First-principles data

compound  system  theory  remark  most stable charge state over the full Si bandgap [e]
regular Si-Si bond near the interface of SiO2 on Si(001) under 1.5% biaxial tension  Δz = 1.5 Å into Si from interface 1, bonded to 1 O, 3 Si  TASK  one site in one model; shallow levels aren't counted  0.00